C16H24Br4CuN2 (space group C2) | PBEsol+DMFT (remark: doubtful: the run may have ended in a false, metastable or unconverged electronic or spin state) | largest long-lived d-shell local moment in the paramagnetic state: 0.085 Bohr magnetons | largest instantaneous d-shell moment m_inst: 0.337 Bohr magnetons | mass enhancement factor: 1.026
tetragonal Ni4SbSn (space group P4mm) | PBEsol+DMFT | largest long-lived d-shell local moment in the paramagnetic state: 0.085 Bohr magnetons | largest instantaneous d-shell moment m_inst: 0.980 Bohr magnetons | mass enhancement factor: 1.427
tetragonal Fe2Ni3Pt (space group P4/mmm), under biaxial strain of -0.8% in the (001) plane | PBEsol+DMFT | largest long-lived d-shell local moment in the paramagnetic state: 2.299 Bohr magnetons | largest instantaneous d-shell moment m_inst: 2.633 Bohr magnetons
ZrFePt4 (space group F-43m) | PBEsol+DMFT | largest long-lived d-shell local moment in the paramagnetic state: 2.901 Bohr magnetons | largest instantaneous d-shell moment m_inst: 2.963 Bohr magnetons